First-principles data

According to DFT-r2SCAN, Cu1 Mn3 S8 Sn2 (R3m) (remark: without LO-TO splitting) has a highest optical phonon frequency at Γ of 353 cm^-1.